First-principles data

Task: estimate the r2SCAN result for bulk SiGe (F-43m) in which 3.12% of the silicon sites are occupied by lead (impurity density 7.3×10²⁰ cm⁻³) (non-SOC calculation, ordered alloy host at its undoped r2SCAN lattice constants, periodic neutral impurity array) (remark: not checked against measurements).
Answer: calculated undoped host band gap 0.774 eV and calculated HOMO–LUMO gap of the doped supercell over the sampled k-points 0.710 eV

Q: What does HSE06 on r2SCAN geometries give for Sb-doped InGaZnO₄ (R3m, 25% of Ga sites substituted, 3.1×10²¹ cm⁻³) (periodically doped crystal, Ga and Zn segregated by layer, neutral dopants, cell held at the pristine r2SCAN size and shape, no spin-orbit interaction) (remark: not checked against measurements)?
A: The calculated undoped host band gap is 2.996 eV and the calculated HOMO–LUMO gap of the doped supercell over the sampled k-points is 1.758 eV.

Task: estimate the TASK on r2SCAN geometries result for the P-4m2 phase of Si₃Ge with tellurium substituted for 2.08% of its germanium atoms (2.5×10²⁰ dopants per cm³) (non-SOC calculation, ordered alloy host at its undoped r2SCAN lattice constants, periodic neutral impurity array) (remark: not checked against measurements).
Answer: calculated undoped host band gap 0.756 eV

Q: What does TASK on r2SCAN geometries give for 4H-SiC (P63mc) with Sb on 0.781% of the Si sites (3.8×10²⁰ cm⁻³) (periodic array of neutral dopants, site beside 4 C (hexagonal), at the undoped r2SCAN lattice, site symmetry 3m, no spin-orbit coupling) (remark: not checked against measurements)?
A: The calculated undoped host band gap is 2.955 eV.

Task: estimate the HSE06 on r2SCAN geometries result for Ga-doped In₂O₃ (Ia-3, 9.5×10²⁰ cm⁻³, 3.12% of In sites substituted) (periodic neutral impurity centers of point group -3, first coordination shell of 6 O, pristine r2SCAN lattice vectors, non-SOC calculation) (remark: not checked against measurements).
Answer: calculated undoped host band gap 2.587 eV

Task: estimate the r2SCAN result for antimony-doped 4H-SiC (P6_3mc) containing 1.3×10²¹ cm⁻³ of substitutional Sb_C (2.78% of that sublattice) (periodic supercell, dopant charge state q = 0, h site next to 4 Si, undoped r2SCAN cell parameters, site point group 3m, SOC not included) (remark: not checked against measurements).
Answer: calculated undoped host band gap 2.605 eV

Q: What does HSE06 on r2SCAN geometries give for 3C-SiC:B (F-43m, [B] = 1.5×10²¹ cm⁻³, 3.12% of C sites) (non-SOC calculation, ordered array of neutral impurities, host at its undoped r2SCAN lattice constants) (remark: not checked against measurements)?
A: The calculated undoped host band gap is 2.223 eV.

Task: estimate the HSE06 on r2SCAN geometries result for monoclinic β-Ga₂O₃ (C2/m) with 4.17% of the Ga atoms replaced by Nb (1.6×10²¹ cm⁻³) (neutral dopants periodically arranged on Cs sites with 6-fold oxygen coordination, undoped lattice constants from r2SCAN, SOC omitted) (remark: not checked against measurements).
Answer: calculated undoped host band gap 4.149 eV

Q: What does r2SCAN give for Cd-doped ZnO (P63mc, 6.25% of Zn sites substituted, 2.6×10²¹ cm⁻³) (non-SOC calculation, ordered array of neutral impurities, host at its undoped r2SCAN lattice constants) (remark: not checked against measurements)?
A: The calculated undoped host band gap is 1.232 eV and the calculated HOMO–LUMO gap of the doped supercell over the sampled k-points is 1.115 eV.

Q: What does r2SCAN give for the P-4m2 phase of Si₃Ge with gallium substituted for 2.08% of its germanium atoms (2.5×10²⁰ dopants per cm³) (non-SOC calculation, ordered alloy host at its undoped r2SCAN lattice constants, periodic neutral impurity array) (remark: not checked against measurements)?
A: The calculated undoped host band gap is 0.553 eV.

Q: What does TASK on r2SCAN geometries give for Ge:B (Fd-3m, [B] = 8.1×10²⁰ cm⁻³, 1.85% of Ge sites) (periodically doped with neutral impurities, r2SCAN cell parameters from before doping, excluding SOC, CB edge read at the L point) (remark: not checked against measurements; the band edge that is followed isn't the host's outermost in this method)?
A: The calculated undoped host band gap is 0.785 eV.

Q: What does LAK on r2SCAN geometries give for SiGe (F-43m) with P on 3.12% of the Si sites (7.3×10²⁰ cm⁻³) (ordered alloy, periodic array of neutral dopants, at the undoped r2SCAN lattice, no spin-orbit coupling) (remark: not checked against measurements)?
A: The calculated undoped host band gap is 1.112 eV.

Task: estimate the LAK on r2SCAN geometries result for monoclinic β-Ga₂O₃ (C2/m) with 8.33% of the Ga atoms replaced by Hf (3.2×10²¹ cm⁻³) (neutral dopant in a periodic supercell, site coordinated by 6 O, undoped r2SCAN lattice parameters, without SOC) (remark: not checked against measurements).
Answer: calculated undoped host band gap 3.246 eV

Q: What does HSE06 on r2SCAN geometries give for monoclinic β-Ga₂O₃ (C2/m) with 8.33% of the Ga atoms replaced by Sb (3.2×10²¹ cm⁻³) (neutral dopants periodically arranged on Cs sites with 6-fold oxygen coordination, undoped lattice constants from r2SCAN, SOC omitted) (remark: not checked against measurements)?
A: The calculated undoped host band gap is 4.151 eV and the calculated HOMO–LUMO gap of the doped supercell over the sampled k-points is 2.315 eV.

Q: What does r2SCAN give for As-substituted Si (Fd-3m, dopant site fraction 3.12%, dopant density 1.5×10²¹ cm⁻³) (non-SOC calculation, ordered array of neutral impurities, host at its undoped r2SCAN lattice constants) (remark: not checked against measurements)?
A: The calculated undoped host band gap is 0.779 eV.

Q: What does TASK on r2SCAN geometries give for InGaZnO4 (R3m) with Be on 25% of the Zn sites (3.1×10²¹ cm⁻³) (crystal with Ga and Zn in separate layers, periodic array of neutral dopants, at the undoped r2SCAN lattice, no spin-orbit coupling) (remark: not checked against measurements)?
A: The calculated undoped host band gap is 2.669 eV and the calculated HOMO–LUMO gap of the doped supercell over the sampled k-points is 2.881 eV.